| Crystal | Symmetry | System | Method | Surface energy [J/m²] |
|---|---|---|---|---|
| CaNi2P2 | I4/mmm | (101) surface, ending in half a plane of Ca over Ni | r2SCAN meta-GGA | 1.29 |